Calculated properties

fcc Rh Σ3 (111)[1-10] symmetric tilt grain boundary; r2SCAN meta-GGA; shortest Rh-Rh distance: 2.68 Å